{"compound": "amorphous phase of In-Ga-Zn-O with 5:1:3 cation stoichiometry", "system": "O atom (bonded to 3 In and 1 Zn at 2.11 to 2.35 Å), no defects, quench #1", "method": "r²SCAN with semicore states", "remark": "such values missed their lab check; a learned potential made the glass", "quadrupole coupling C_Q of ¹⁷O [MHz]": 3.82}
{"compound": "amorphous phase of InGaZnO4 (270 K/ps quench)", "system": "O atom (bonded to 3 In and 1 Zn; 2.51 Å from the defect) at an O vacancy (charge +2; the missing O was bonded to 1 In, 1 Ga and 1 Zn; nearest metals Ga at 1.7 Å, Zn at 2.4 Å, In at 2.9 Å, Zn at 3.1 Å and In at 3.6 Å)", "method": "DFT-r2SCAN", "remark": "such values missed their lab check; a learned potential made the glass; the structure isn't a minimum in HSE06; the sign means little, as η is near 1", "quadrupole coupling C_Q of ¹⁷O [MHz]": 2.33, "field-gradient asymmetry η": 0.98}
{"compound": "amorphous oxide of In and Zn in the atomic ratio 5:1", "system": "O atom (bonded to 3 In and 1 Zn at 2.15 to 2.24 Å), no defects, quench #1", "method": "HSE06 on r²SCAN geometries", "remark": "such values missed their lab check; a learned potential made the glass", "quadrupole coupling C_Q of ¹⁷O [MHz]": 2.30}
{"compound": "amorphous phase of In-Ga-Zn-O with 1:1:2 cation stoichiometry", "system": "O atom (bonded to 1 In and 2 Zn; 3.58 Å from the defect) at an O vacancy (charge 0; the missing O was bonded to 2 Ga and 1 Zn; nearest metals Ga at 1.6 Å, Ga at 1.6 Å, Zn at 2.4 Å, Zn at 3.2 Å and Zn at 3.6 Å)", "method": "HSE06 on r²SCAN geometries", "remark": "such values missed their lab check; a learned potential made the glass", "quadrupole coupling C_Q of ¹⁷O [MHz]": 3.81}